RPBE on rescaled r2SCAN geometries run on HfSi₂ in Cmcm, #63, freestanding [100]-oriented nanowire, 0.82 nm in diameter,, 12 atoms per repeat, as Hf4Si8, 300 K, current along the wire (remark: not checked against measurements; partly reconstructed from the ideal cut) finished: ballistic conductance Gb with EF shifted by -0.2 eV = 3.92 G₀, ballistic conductance Gb with EF shifted by -0.1 eV = 3.66 G₀, ballistic conductance Gb with EF shifted by +0.1 eV = 2.91 G₀, ballistic conductance Gb with EF shifted by +0.2 eV = 2.66 G₀
HSE06 run on nitrogen on the oxygen site with added hydrogen near the interface of a-SiO₂ on a-InGaZnO₄, 1.3 Å into the amorphous SiO2 from interface 1 (remark: one site in one model; not checked against measurements) finished: energy gain on capture of a free H atom (positive if bound) without change of the charge state 0 = 5.03 eV, binding energy of H relative to a free H atom (positive if bound), Fermi level at midgap of amorphous InGaZnO₄ = 5.03 eV, binding energy Eb referenced to an isolated H atom, positive for a bound state, for the Fermi level at the conduction band minimum of amorphous InGaZnO₄ = 4.31 eV